Calculated properties

r2SCAN+U predicts that V₂Si₄O₁₁ (P1̄, no. 2) has a volumetric mass density of 3.30 g cm⁻³ and an energy above the convex hull of competing phases of 89 meV atom⁻¹.
r²SCAN gives MgGeTeO6 (P42nm) an enthalpy of formation of -1.8 eV/atom.